DFT results

We ran PBEsol on HSE06 geometries on substitutional Sn next to the Fe interstitial in diamond cubic Si (charge +1, spin 3/2, about C2v symmetry, nucleus: Si with 4 Si at 2.33 to 2.36 Å, 4.8 Å from the atom with the most spin, mean of 2 alike) and found that its Voronoi spin population of the atom is 0.022 electrons.